O interstitial near the amorphous Al₂O₃/amorphous InGa₃Zn₂O₈ interface, 5.8 Å deep into amorphous InGa₃Zn₂O₈ (interface 1), Q = +2 bonded to 1 O, Q = -2 bonded to 1 Ga + 2 In + 1 Zn / TASK (remark: one site in one model; the defect moves or rebonds away from this site; its depth differs with its charge; the same calculation in HSE06 missed its lab check) / effective correlation energy U (charge 0): 0.54 eV / effective correlation energy U (charge -1): -0.56 eV
O vacancy defect near the interface of an amorphous SiO₂ film with a β-Ga₂O₃(-201) substrate, 3.0 Å into β-Ga₂O₃ from interface 2, site bonded to 4 Ga / TASK (remark: one site in one model; the same calculation in HSE06 missed its lab check) / effective correlation energy U (charge 0): 1.66 eV